Simulation summary

| compound | symmetry | case | functional | result |
|---|---|---|---|---|
| PbTe5Zn4 | Imm2 | on the lattice of HgZn4Te5 | HISS | calculated band gap 1.56 eV |
| As2AuBaNb | I-4m2 | on the lattice of BaNbNiAs2 | PBEsol+DMFT | max. long-lived d moment (PM state) 0.343 μB; maximum equal-time d-shell moment 1.785 μB; quasiparticle mass enhancement 1.145 |
| Ga4InN3Sb2 | R3m | - | DFT-r2SCAN | theoretical density 6.401 g/cm^3; average nearest-neighbor distance 2.254 Å; unit-cell edge length a 3.281 Å; lattice parameter c 56.71 Å; avg. NN distance at the N site (4 neighbors) 2.026 Å |
| Mg3HgSe4 | Pm-3m | - | PET-OMat-S (machine-learned potential) | transverse elastic wave velocity in the polycrystal 2.470 km/s; Debye temperature ΘD from the average sound velocity 291.6 K |
| CoIn3Ni2 | Cmmm | - | HISS | calculated band gap 0.00 eV |
| EuInLaZn3 | P3m1 | - | DFT-HSE06 | magnetic moment per atom 1.23 Bohr magnetons per atom |
| BaKP | F-43m | - | AFQMC | compression modulus 26 GPa |
| ordered Cd0.5Zn0.5S0.25Te0.5Se0.25 | Pm | - | AK13 | hole effective mass (harmonic mean over directions) 0.383 m0 |